Simulation summary

At the rMS-RPBEl level, CaCo2SiSb in I4mm (+2.4% biaxial strain parallel to (001), zero out-of-plane strain) shows an electronic density of states near the Fermi level (within about 0.2 eV) of 0.665 states/eV per atom.
According to r²SCAN+SOC, Sc2PBi in P63/mmc (+0.5% biaxial strain in the (11-20) plane) has an electronic density of states near the Fermi level (within about 0.2 eV) of 0.470 states/eV per atom, a strain energy of 0.517 meV per atom and an average in-plane stress (tensile positive) of 0.641 GPa.